First-principles data

Calculations on ScAl3N4 [Pmn2_1, No. 31] with r²SCAN yield a magnetization M of 0.00 Bohr magnetons per atom.
Calculations on K2Ag4Se3 [C2/m, No. 12] with r2SCAN+rVV10 yield a magnetization M of 0.00 Bohr magnetons per atom.
Calculations on NaCaBi [P6_3/mmc, No. 194] with GGA-PBE yield a magnetization M of 0.00 Bohr magnetons per atom.
With r²SCAN, we obtain for MnCoSn4 [I422] a magnetization M of 0.00 Bohr magnetons per atom.
With GGA-PBE, we obtain for URu3B2 [P6/mmm] a magnetization M of 0.23 Bohr magnetons per atom.
Calculations on NbRu3B [Pm-3m, No. 221] with r²SCAN yield a magnetization M of 0.00 Bohr magnetons per atom.
With r²SCAN, we obtain for Th(AsO4)Cl [C2/c, No. 15] a magnetization M of 0.00 Bohr magnetons per atom.
Calculations on CsLiCl2 [C2/c, No. 15] with r2SCAN+rVV10 yield a magnetization M of 0.00 Bohr magnetons per atom.
With GGA-PBE, we obtain for KNa2VO4 [Pmn2_1, No. 31] a magnetization M of 0.00 Bohr magnetons per atom.
With r²SCAN, we obtain for UTc2 [Cmcm, No. 63] a magnetization M of 0.56 Bohr magnetons per atom.
With r²SCAN, we obtain for double perovskite LiSr2OsO6 a magnetization M of 0.10 Bohr magnetons per atom.
Calculations on Zn3TaO3F5 [Pmm2, No. 25] with r²SCAN yield a magnetization M of 0.00 Bohr magnetons per atom.